DFT results

NiCoMoS₄ (P4̄2m) by r2SCAN+rVV10 -> magnetic moment 0.43 μB per atom